[PBEsol + dilute-defect thermodynamics] Al3Nb (I4/mmm, tetragonal), Nb-site vacancy (VNb), Al3Ti-type structure (remark: not checked against measurements): effective defect formation energy in the stoichiometric compound at low temperature = 1.75 eV